First-principles data

At the ωB97M-V/SMD//B3LYP-D4 level, the second intermediate in the aqueous cleavage of the In-Sb bond of In(OH)2(H2O)-SbH2 (a cluster model of InSb) by H3PO4 (3 further explicit waters, etchant at 1 mol/L, a path on which the metal first binds the new group; at this point: with the bond whole and a new group other than water on the metal) shows a In-Sb Wiberg bond order (bond to the leaving group) of 0.53, an intrinsic atomic orbital charge on the central In of 1.42 e and an intrinsic atomic orbital charge on the leaving Sb of 0.56 e.
At the ωB97M-V/SMD//B3LYP-D4 level, the first intermediate of In–Sb bond scission in InCl2(H2O)-SbH2 (InSb cluster model) by HCl in water (3 further explicit waters, etchant at 1 mol/L, its parts already together, a path on which the metal first binds the new group; at this point: with the bond whole and a new group other than water on the metal) shows a In-Sb Wiberg bond order (bond to the leaving group) of 0.98, an intrinsic atomic orbital charge on the central In of 0.82 e and an intrinsic atomic orbital charge on the leaving Sb of 0.15 e.
According to ωB97M-V/SMD//B3LYP-D4, the second intermediate in the aqueous oxidation of the In-Sb bond of InCl2(H2O)-SbH2 (a cluster model of InSb) by H2O2 (3 further explicit waters, etchant at 1 mol/L, multistep oxidation; at this point: with the bond whole and no new group other than water on the metal after the oxidant has split) has a In-Sb Wiberg bond order (bond to the leaving group) of 0.43, an intrinsic atomic orbital charge on the central In of 1.20 e and an intrinsic atomic orbital charge on the leaving Sb of 0.96 e.
At the ωB97M-V/SMD//B3LYP-D4 level, the second saddle point along the reaction path for In–Sb bond rupture by H3PO4 in water-solvated InCl2(H2O)-SbH2 (cluster model for InSb) (3 further explicit waters, etchant at 1 mol/L, a path on which the metal first binds the new group; at this point: 2 H transfers) shows a In-Sb Wiberg bond order (bond to the leaving group) of 0.83, an intrinsic atomic orbital charge on the central In of 1.06 e and an intrinsic atomic orbital charge on the leaving Sb of 0.50 e.
According to ωB97M-V/SMD//B3LYP-D4, the first intermediate in the aqueous cleavage of the In-Sb bond of In(OH)2(H2O)-SbH2 (a cluster model of InSb) by H3PO4 (3 further explicit waters, etchant at 1 mol/L, a path on which the metal first binds the new group; at this point: with the bond whole and a new group other than water on the metal) has a In-Sb Wiberg bond order (bond to the leaving group) of 1.03, an intrinsic atomic orbital charge on the central In of 1.19 e and an intrinsic atomic orbital charge on the leaving Sb of 0.16 e.